- monoclinic Sc2Cr2CSi2 (space group C2/m, no. 12): SevenNet-0 (machine-learned potential) bulk modulus B0 103 GPa